Computed values

cubic perovskite sodium tantalate
functional: r²SCAN+rVV10
volumetric mass density: 6.85 g/cm^3
formation energy ΔE<sub>cp</sub> relative to the most competing phases: 30 meV/atom
cohesive energy: 6.51 eV/atom
lab value: NaTaO3 (Pnma): density = 7.127 g/cm³ (single crystal)

Sm3ZnC in Pm-3m
functional: r2SCAN
volumetric mass density: 7.01 g/cm^3
total density of states (TDOS) at E<sub>F</sub>: 0.981 per eV per atom

CaBiHg2F7 in P1
functional: r2SCAN
volumetric mass density: 6.76 g/cm^3
formation energy ΔE<sub>cp</sub> relative to the most competing phases: 66 meV/atom
cohesive energy: 3.58 eV/atom

IrPtB in P-3m1
functional: r²SCAN+rVV10
volumetric mass density: 18.16 g/cm^3
cohesive energy: 6.84 eV/atom
total density of states (TDOS) at E<sub>F</sub>: 0.35 per eV per atom

LuMgPdPt in F-43m
functional: r2SCAN
volumetric mass density: 11.59 g/cm^3
formation energy ΔE<sub>cp</sub> relative to the most competing phases: 45 meV/atom
cohesive energy: 4.96 eV/atom
total density of states (TDOS) at E<sub>F</sub>: 0.49 per eV per atom

Y<sub>2</sub>PI<sub>2</sub> in P-3m1
functional: r²SCAN+rVV10
volumetric mass density: 5.03 g/cm^3
formation energy ΔE<sub>cp</sub> relative to the most competing phases: -98 meV/atom
cohesive energy: 4.80 eV/atom
total density of states (TDOS) at E<sub>F</sub>: 0.28 per eV per atom

Na2MgTiS4 in P2
functional: r2SCAN
volumetric mass density: 2.69 g/cm^3
formation energy ΔE<sub>cp</sub> relative to the most competing phases: 8 meV/atom
cohesive energy: 4.09 eV/atom

PtGeSe in Pmn2<sub>1</sub>
functional: r²SCAN+rVV10
volumetric mass density: 10.11 g/cm^3
formation energy ΔE<sub>cp</sub> relative to the most competing phases: 43 meV/atom
cohesive energy: 4.88 eV/atom
total density of states (TDOS) at E<sub>F</sub>: 0.05 per eV per atom
lab value: PtGeSe (Pca21): density = 10.57 g/cm³ (X-ray density)

OsIrAl<sub>2</sub> in Fm-3m
functional: PBEsol
volumetric mass density: 13.58 g/cm^3
total density of states (TDOS) at E<sub>F</sub>: 0.45 per eV per atom

Y<sub>2</sub>Au<sub>2</sub>Pb in P4<sub>2</sub>/mnm
functional: r2SCAN
volumetric mass density: 10.82 g/cm^3
formation energy ΔE<sub>cp</sub> relative to the most competing phases: 3 meV/atom
cohesive energy: 4.45 eV/atom
total density of states (TDOS) at E<sub>F</sub>: 0.29 per eV per atom

Lu2MgSe4 in Fd-3m
functional: r²SCAN+rVV10
volumetric mass density: 6.18 g/cm^3
formation energy ΔE<sub>cp</sub> relative to the most competing phases: -2 meV/atom
cohesive energy: 5.03 eV/atom

Ba<sub>3</sub>NTe in P6<sub>3</sub>/mmc
functional: PBE
volumetric mass density: 5.55 g/cm^3
formation energy ΔE<sub>cp</sub> relative to the most competing phases: 82 meV/atom
cohesive energy: 3.58 eV/atom
total density of states (TDOS) at E<sub>F</sub>: 0.83 per eV per atom

PtSO4 in C2/c
functional: r2SCAN
volumetric mass density: 5.65 g/cm^3
formation energy ΔE<sub>cp</sub> relative to the most competing phases: 25 meV/atom
cohesive energy: 4.29 eV/atom

PdCu2H2 in P-3m1
functional: r2SCAN
volumetric mass density: 8.55 g/cm^3
cohesive energy: 3.26 eV/atom
total density of states (TDOS) at E<sub>F</sub>: 0.21 per eV per atom

Li4BaAl in R-3m
functional: r2SCAN
volumetric mass density: 2.00 g/cm^3
cohesive energy: 2.04 eV/atom

Li2MgMnO4 in C2/m
functional: r²SCAN+U
volumetric mass density: 3.76 g/cm^3
formation energy ΔE<sub>cp</sub> relative to the most competing phases: 31 meV/atom